Calculated properties

We ran DFT (PBEsol) on Cu2 Si2 Y1 in Fmmm, orthorhombic and found that its elastic Debye temperature is 488.1 K.
When Ba1 Ca3 F8 O6 W2 in P1, triclinic is calculated with PET-OMAD-S (machine-learned potential), the elastic Debye temperature is 239.9 K.